Simulation summary

## clean Rh(111) surface, surface Rh atom (bonded to 9 Rh, and to Si of the adsorbate; level with the adsorbate-free surface's top heavy atom; one of 2 alike) beside reacted Si2Cl6 (split into 2 × Cl2Si (on Rh) and 2 × Cl (on Rh)), surface coverage 1.01 nm⁻²
r2SCAN+rVV10 results
remark: other products may be lower
minimum bond distance r_min(Rh–Rh): 2.63 Å
largest bonded Rh–Rh distance: 2.72 Å
substrate–adsorbate bond distance d(Rh–Si): 2.24 Å